Simulation summary

We ran DFT-HSE06 on Ba4Ga6Al8SiGe [I-42m] and found that its energy of mixing from Ba2Ga3Al4Ge and Ba2Ga3Al4Si in the P-4m2 structure is -0.483 meV/atom.